Calculated properties

We ran optB88-vdW on rev-vdW-DF2 geometries on an ordered monolayer of the carboxylic acid C9H18O2 (R-COOH → RCOO* + H*, R = octyl, H* on a surface anion) on bare wurtzite ZnO(10-10) (packing density 2.98 molecules/nm², 1 per supercell) (remark: not checked against measurements) and found that its energy change per molecule on reaction of the gas with the uncoated surface (negative if energy is released) is -3.29 eV.
When an ordered monolayer of the thiol C6H5F9S (R-SH → RS* + ½ H2, R = 1H,1H,2H,2H-perfluorohexyl) on bare TiN(100) (3.2 molecules per nm², 2 per cell) is calculated with optB88-vdW on rev-vdW-DF2 geometries (remark: not checked against measurements), the energy change per molecule on reaction of the gas with the uncoated surface (negative if energy is released) is -1.96 eV.
We ran r2SCAN+rVV10 on rev-vdW-DF2 geometries on an ordered monolayer of the phosphonic acid C7H9O3P (R-PO(OH)2 → RPO3H* + ½ H2, R = benzyl) on pristine Ta(110) (packing density 3.72 molecules/nm², 2 per supercell) (remark: not checked against measurements) and found that its energy change per molecule on reaction of the gas with the uncoated surface (negative if energy is released) is -3.82 eV and its substrate workfunction (WF) before SAM deposition is 5.00 eV.
We ran BEEF-vdW on rev-vdW-DF2 geometries on an ordered monolayer of the carboxylic acid C12H22O2 (R-COOH → RCOO* + H*, R = undec-10-enyl, H* on a surface anion) on clean (-111) surface of monoclinic ZrO2 (packing density 2.25 molecules/nm², 1 per supercell) (remark: not checked against measurements) and found that its energy change per molecule on reaction of the gas with the uncoated surface (negative if energy is released) is -2.56 eV.
We ran BEEF-vdW on rev-vdW-DF2 geometries on an ordered monolayer of the carboxylic acid C9H18O2 (R-COOH → RCOO* + ½ H2, R = octyl) on bare WC(0001), ending in W (4.55 molecules per nm², 1 per cell) (remark: not checked against measurements; a carboxylate has bent over, and binds through its carbon too) and found that its energy change per molecule on reaction of the gas with the uncoated surface (negative if energy is released) is -1.81 eV.
We ran r2SCAN+rVV10 on rev-vdW-DF2 geometries on an ordered monolayer of the phosphonic acid C6H6F9O3P (R-PO(OH)2 → RPO3H* + ½ H2, R = 1H,1H,2H,2H-perfluorohexyl) on pristine Au(111) (packing density 2.29 molecules/nm², 1 per supercell) (remark: not checked against measurements; without the herringbone reconstruction) and found that its energy change per molecule on reaction of the gas with the uncoated surface (negative if energy is released) is -1.05 eV and its substrate workfunction (WF) before SAM deposition is 5.29 eV.
When an ordered monolayer of the carboxylic acid C9H18O2 (R-COOH → RCOO* + H*, R = octyl, H* on a surface anion) on clean MgO(100) surface (packing density 3.25 molecules/nm², 2 per supercell) is calculated with rev-vdW-DF2 (remark: not checked against measurements), the energy change per molecule on reaction of the gas with the uncoated surface (negative if energy is released) is -1.94 eV and the area-normalized reaction energy with respect to the uncoated substrate and the vapor (negative values favorable) is -6.3 eV/nm².
We ran r2SCAN+rVV10 on rev-vdW-DF2 geometries on an ordered monolayer of the phosphonic acid C12H27O3P (R-PO(OH)2 → RPO3H* + ½ H2, R = dodecyl) on bare Al(111) (4.15 molecules per nm², 2 per cell) (remark: not checked against measurements; a thicker slab binds a little more weakly) and found that its energy change per molecule on reaction of the gas with the uncoated surface (negative if energy is released) is -3.39 eV.
When an ordered monolayer of the sulfonic acid C4H10O3S (R-SO3H → RSO3* + H*, R = butyl, H* on a surface anion) on bare tetragonal SrTiO3(001), SrO-ended (packing density 2.2 molecules/nm², 2 per supercell) is calculated with r2SCAN+rVV10 on rev-vdW-DF2 geometries (remark: not checked against measurements), the energy change per molecule on reaction of the gas with the uncoated surface (negative if energy is released) is -3.44 eV.
When an ordered monolayer of the phosphonic acid C6H7O3P (R-PO(OH)2 → RPO3* + H2, R = phenyl) on pristine Rh(111) (packing density 4.6 molecules/nm², 2 per supercell) is calculated with rev-vdW-DF2 (remark: not checked against measurements), the energy change per molecule on reaction of the gas with the uncoated surface (negative if energy is released) is -1.13 eV, the area-normalized reaction energy with respect to the uncoated substrate and the vapor (negative values favorable) is -5.2 eV/nm² and the substrate workfunction (WF) before SAM deposition is 5.46 eV.
When an ordered monolayer of the carboxylic acid C3H6O2 (R-COOH → RCOO* + H*, R = ethyl, H* on a surface anion) on clean GaN(10-10) surface (packing density 3.04 molecules/nm², 1 per supercell) is calculated with rev-vdW-DF2 (remark: not checked against measurements), the energy change per molecule on reaction of the gas with the uncoated surface (negative if energy is released) is -3.53 eV and the area-normalized reaction energy with respect to the uncoated substrate and the vapor (negative values favorable) is -10.7 eV/nm².
We ran optB88-vdW on rev-vdW-DF2 geometries on an ordered monolayer of the sulfonic acid C6H6O3S (R-SO3H → RSO3* + H*, R = phenyl, H* on a surface anion) on uncovered (0001) surface of the hexagonal phase of La2O3 (packing density 4.99 molecules/nm², 2 per supercell) (remark: not checked against measurements; includes a rearrangement of the surface) and found that its energy change per molecule on reaction of the gas with the uncoated surface (negative if energy is released) is -2.63 eV.
We ran BEEF-vdW on rev-vdW-DF2 geometries on an ordered monolayer of the phosphonic acid C6H2F5O3P (R-PO(OH)2 → RPO3H* + ½ H2, R = pentafluorophenyl) on bare RuAl(110) (2.66 molecules per nm², 1 per cell) (remark: not checked against measurements; r2SCAN+rVV10's magnetism here may be an artefact) and found that its energy change per molecule on reaction of the gas with the uncoated surface (negative if energy is released) is -1.73 eV and its substrate workfunction (WF) before SAM deposition is 4.91 eV.
When an ordered monolayer of the amine C12H27N (R-NH2 → RNH2*, R = dodecyl) on uncovered (110) surface of SnO2 with the rutile structure (packing density 3.11 molecules/nm², 2 per supercell) is calculated with optB88-vdW on rev-vdW-DF2 geometries (remark: not checked against measurements; sensitive to the slab's thickness), the energy change per molecule on reaction of the gas with the uncoated surface (negative if energy is released) is -3.15 eV.
When an ordered monolayer of C6H6O (R-OH → RO* + H*, R = phenyl, H* on a surface anion) on bare (101) surface of anatase TiO2 (packing density 3.45 molecules/nm², 2 per supercell) is calculated with r2SCAN+rVV10 on rev-vdW-DF2 geometries (remark: not checked against measurements), the energy change per molecule on reaction of the gas with the uncoated surface (negative if energy is released) is -1.43 eV.
When an ordered monolayer of the aminosilane C8H21NSi (O-H* + R-SiMe2(NMe2) → O-SiMe2R* + HNMe2, R = butyl) on fully OH-capped 4H-SiC(0001) surface, one OH per topmost Si (packing density 3.05 molecules/nm², 1 per supercell) is calculated with r2SCAN+rVV10 on rev-vdW-DF2 geometries (remark: not checked against measurements; on the hexagonally stacked one of this polytype's two terraces; the reference surface relaxed to a lower form), the energy change per molecule on reaction of the gas with the uncoated surface (negative if energy is released) is -0.46 eV.
We ran r2SCAN+rVV10 on rev-vdW-DF2 geometries on an ordered monolayer of the carboxylic acid C12H22O2 (R-COOH → RCOO* + ½ H2, R = undec-10-enyl) on pristine Co(0001) (packing density 5.44 molecules/nm², 2 per supercell) (remark: not checked against measurements) and found that its energy change per molecule on reaction of the gas with the uncoated surface (negative if energy is released) is -1.91 eV and its substrate workfunction (WF) before SAM deposition is 5.12 eV.
When an ordered monolayer of the amine C12H27N (R-NH2 → RNH2*, R = dodecyl) on pristine Ir(111) (packing density 3.93 molecules/nm², 1 per supercell) is calculated with BEEF-vdW on rev-vdW-DF2 geometries (remark: not checked against measurements; a thicker slab probably binds a little more strongly), the energy change per molecule on reaction of the gas with the uncoated surface (negative if energy is released) is -1.46 eV.
When an ordered monolayer of the carboxylic acid C9H18O2 (R-COOH → RCOO* + ½ H2, R = octyl) on clean tetragonal W2N(001) with the β-Mo2N structure (packing density 5.46 molecules/nm², 1 per supercell) is calculated with optB88-vdW on rev-vdW-DF2 geometries (remark: not checked against measurements; the uncoated surface has a lower, rebuilt form), the energy change per molecule on reaction of the gas with the uncoated surface (negative if energy is released) is -3.82 eV.
We ran rev-vdW-DF2 on an ordered monolayer of the alkene C13H24 (Ge-H* + R-CH=CH2 → Ge-CH2CH2R*, R = undec-10-enyl) on Ge(100)-(2×1):H with one H per dimer Ge (packing density 3.13 molecules/nm², 1 per supercell) (remark: not checked against measurements) and found that its energy change per molecule on reaction of the gas with the uncoated surface (negative if energy is released) is -2.21 eV and its area-normalized reaction energy with respect to the uncoated substrate and the vapor (negative values favorable) is -6.9 eV/nm².
We ran r2SCAN+rVV10 on rev-vdW-DF2 geometries on an ordered monolayer of the alkyne C12H5F17 (Si-H* + R-C≡CH → Si-CH=CHR*, R = 1H,1H,2H,2H-perfluorodecyl) on H/Si(110) (1 ML, on-top sites) (packing density 2.39 molecules/nm², 1 per supercell) (remark: not checked against measurements) and found that its energy change per molecule on reaction of the gas with the uncoated surface (negative if energy is released) is -2.82 eV.
When an ordered monolayer of the alcohol C10H5F17O (R-OH → RO* + ½ H2, R = 1H,1H,2H,2H-perfluorodecyl) on bare Ru(0001) (3.17 molecules per nm², 2 per cell) is calculated with rev-vdW-DF2 (remark: not checked against measurements), the energy change per molecule on reaction of the gas with the uncoated surface (negative if energy is released) is -1.41 eV, the area-normalized reaction energy with respect to the uncoated substrate and the vapor (negative values favorable) is -4.5 eV/nm² and the substrate workfunction (WF) before SAM deposition is 5.35 eV.
We ran optB88-vdW on rev-vdW-DF2 geometries on an ordered monolayer of the thiol C6H6S (R-SH → RS* + H*, R = phenyl, H* on a surface anion) on bare β-Ga2O3(010) (4.37 molecules per nm², 3 per cell) (remark: not checked against measurements; the uncoated surface has a lower, rebuilt form) and found that its energy change per molecule on reaction of the gas with the uncoated surface (negative if energy is released) is -2.35 eV.
We ran r2SCAN+rVV10 on rev-vdW-DF2 geometries on an ordered monolayer of the alkyne C10H18 (R-C≡CH → RCC* + ½ H2, R = octyl) on pristine Pt(111) (packing density 5 molecules/nm², 1 per supercell) (remark: not checked against measurements) and found that its energy change per molecule on reaction of the gas with the uncoated surface (negative if energy is released) is -2.12 eV and its substrate workfunction (WF) before SAM deposition is 5.84 eV.